At the vdW-DF3-opt2 level, a neutral H interstitial in Sc8As3Te4S (R-3m) (32-atom cell, from the pure elements) (remark: doubtful: it includes the strain energy of another functional's geometry) shows an E_form of 0.37 eV.